According to GGA-PBEsol, the (110) surface plane of tetragonal AuSn₄ intermetallic (I4₁/a, tetragonal) (4.4 Å thick film) has a surface energy of 0.5 J/m².
At the GGA-PBEsol level, the (100) surface plane of tetragonal SrMg₂InGe (strontium magnesium indium germanide) (I4mm, tetragonal) (9.1 Å thick film) shows a surface energy of 0.9 J/m².
At the HISS level, the (11-20) surface of Fe3Co2Ni (P3m1) (6.1 Å film) (remark: not the ground state; doubtful: it includes the strain energy of another functional's geometry) shows a surface energy of 1.2 J/m².
According to SevenNet-0 (machine-learned potential), the (110) surface plane of cubic CaZn intermetallic (Pm3̄m, cubic) (15.3 Å thick film) has a surface energy of 0.5 J/m².